First-principles data

fluorinated m-HfO$_2$($\bar{1}$11) with 18.3 F/nm², etch step HCl(g) → Cl (on 1 Hf) + H (on 1 O), with the surface's Hf-F and Hf-F formed, and O-Hf and Hf-F parted (HCl splitting its H-Cl bond, starting over Hf and O), 1.31 nm^2 surface supercell / r2SCAN+rVV10 (remark: the saddle covers only a later part of the step; the surface is metastable, as it has a lower form) / atomic charge of the reacting O atom at the transition state from Bader analysis: -1.31 e / atomic charge of the reacting Hf atom at the transition state from Bader analysis: 2.78 e / atomic charge of the reacting Cl atom at the transition state from Bader analysis: -0.53 e / atomic charge of the reacting H atom at the transition state from Bader analysis: 0.55 e
hydroxylated α-cristobalite SiO$_2$(101) with 4.9 single silanols per nm², reaction O-VOCl2* + NH3 → O-VOCl(NH2)* + HCl (co-reactant's ligand exchange; following O-H* + VOCl3 → O-VOCl2* + HCl; the grafted V is bonded to one O of the surface), periodic surface cell, 1.63 nm² / r2SCAN+rVV10 / Bader partial charge of the reacting oxygen atom at the transition state: -1.46 e / Bader partial charge of the reacting vanadium atom at the transition state: 2.16 e / Bader partial charge of the reacting chlorine atom at the transition state: -0.63 e / Bader partial charge of the reacting nitrogen atom at the transition state: -1.26 e